* heavily doped GaP (F-43m) with 3.12% substitution of Ga by C ([C] = 7.7×10²⁰ cm⁻³), periodic charge-neutral doping, pristine r2SCAN lattice constants, SOC not included: DFT-r2SCAN (remark: not checked against measurements; one dopant per cell can't show mixed charge states) number of mobile carriers per dopant in the bands of the host 0.00
* substitutionally Sb-doped MgZnO2 (Pmc21, 12.5% of Mg sites, 2.6×10²¹ cm⁻³), chemically ordered alloy, neutral supercell dopants, host r2SCAN lattice constants, m site symmetry, SOC neglected: TASK on r2SCAN geometries (remark: not checked against measurements; the host is distorted throughout the cell; another form is close in energy, and other methods may prefer it; one dopant per cell can't show mixed charge states) number of mobile carriers per dopant in the bands of the host 0.00
* 2H-MoSe2 (space group P63/mmc) with F replacing 2.08% of the Se atoms (6.7×10²⁰ cm⁻³), no SOC, bulk layered, periodic neutral dopants at the undoped r2SCAN+rVV10 lattice constants, m site: TASK on r2SCAN+rVV10 geometries (remark: not checked against measurements; another form is close in energy, and other methods may prefer it; one dopant per cell can't show mixed charge states) number of mobile carriers per dopant in the bands of the host 0.00